compound; system; method; remark; energy of the transition state relative to the gas-phase reactant [eV]
elementary step CH3CH(CH3)OH* → CH3CH(CH3)O* + H* on Ru(0001) precovered with 1.9 cyclopentadienyl groups per nm²; 1.59 nm² of surface per periodic cell; optB88-vdW//rev-vdW-DF2; "the same calculation in rev-vdW-DF2 missed its lab check on clean surfaces' barriers; any barrier to entering the layer is left out"; -0.21